Computed values

ZnCdHg$_{3}$S$_{2}$Te$_{3}$ in Pm, no. 6 was studied in Stillinger-Weber (force field), where its polycrystalline shear modulus in the Voigt-Reuss-Hill approximation equals 17.83 GPa, its modulus of elasticity (Hill average) equals 47.98 GPa, its highest zone-center phonon frequency of the computed cell equals 407.3 cm⁻¹, its ΔE$_{mix}$ vs. R3m Cd$_{2}$Hg$_{3}$S$_{2}$Te$_{3}$ and R3m Zn$_{2}$Hg$_{3}$S$_{2}$Te$_{3}$ equals 2.962 meV/atom, its ν$_{VRH}$ equals 0.345 and its polycrystalline longitudinal sound velocity equals 3.259 km/s.
Within GGA-PBEsol, Zr$_{3}$SiO in Cmcm, no. 63 is found to have a volume of 16.1 Å^3/atom.
BeHg$_{3}$Te$_{4}$ in Amm2, no. 38 was studied in PET-OMat-S (machine-learned potential), where its volume equals 33.0 Å^3/atom.
Within r²SCAN, a substitutional Tl impurity at the In site in Ag$_{2}$InBSe$_{4}$ in I$\bar{4}$, no. 82 (1-in-4 replacement) is found to have a substitution energy of 1.09 eV.
Within GGA-PBEsol, a film, in (100) orientation, of WRh$_{2}$Cu (~8 Å thick ({110} of the parent tetragonal lattice)) is found to have a lattice parameter along the a axis of 3.855 Å, a b-axis length of 7.247 Å, an average nearest-neighbor distance of 2.562 Å and a vertical distance between the top and bottom atoms of 5.795 Å.
Within r²SCAN, Hf$_{2}$Ta$_{2}$GaSi in C2, no. 5 is found to have a computed band gap of 0.00 eV.
VCr$_{2}$AlB$_{4}$ in Pmmm, no. 47 was studied in MS-B86bl, where its density of states within about 0.4 eV of the Fermi energy equals 0.383 states/eV per atom.
Within HSE, paramontroseite VO$_{2}$ is found to have a density of states within about 0.4 eV of the Fermi energy of 0.003 states/eV per atom and a maximum local spin moment of 0.890 Bohr magnetons.
A (100) slab of YbMgGe in Pnma, no. 62 (film 14.4 angstroms in thickness) was studied in r²SCAN, where its computed band gap equals 0.00 eV.
Within GGA-PBEsol, a neutral Ti vacancy (next to 3 C and 3 N) in HfTi$_{3}$C$_{2}$N$_{2}$ in R$\bar{3}$m, no. 166 (32-atom cell, μ$_{i}$ = μ$_{i}$(pure element)) is found to have an E$_{form}$ of 6.54 eV.
Neutral H in an interstitial position in W$_{3}$B in Cmcm, no. 63 (B-rich limit, 24-atom supercell) was studied in r²SCAN, where its E$_{form}$ equals 0.11 eV.
A (101) slab of Y$_{5}$PdIn$_{4}$ in P4/mmm, no. 123 (film 10.3 angstroms in thickness) was studied in HSE, where its computed band gap equals 0.00 eV.